Task: estimate the ωB97M-V/SMD//B3LYP-D4 result for the first intermediate of Al–N bond scission in Al(OH)2(H2O)-NHAl(OH)2(H2O) (AlN cluster model) by aqueous HF2⁻ (3 further explicit waters, etchant at 1 mol/L, a path on which the metal first binds the new group; at this point: with the bond whole and a new group other than water on the metal).
Answer: WBI(Al–N_leaving) 0.39 and Wiberg bond order of the new Al–F bond 0.47

Task: estimate the ωB97M-V/SMD//B3LYP-D4 result for TS2 (Al–N bond cleavage, AlN model cluster AlF2(H2O)-NHAl(OH)2(H2O), aqueous F⁻ etchant) (3 further explicit waters, etchant at 1 mol/L, a path on which the metal first binds the new group; at this point: Al-N breaks).
Answer: WBI(Al–N_leaving) 0.07, q_IAO(central Al) 1.63 e and IAO charge on the leaving N -1.10 e

Task: estimate the ωB97M-V/SMD//B3LYP-D4 result for the first transition state in the aqueous cleavage of the Al-N bond of Al(OH)2(H2O)-NHAl(OH)2(H2O) (a cluster model of AlN) by acetic acid (3 further explicit waters, etchant at 1 mol/L, a path on which the metal first binds the new group; at this point: Al-O forms and H transfer).
Answer: WBI(Al–N_leaving) 0.41, q_IAO(central Al) 1.45 e, IAO charge on the leaving N -1.04 e and Wiberg bond index of the forming Al–O bond 0.30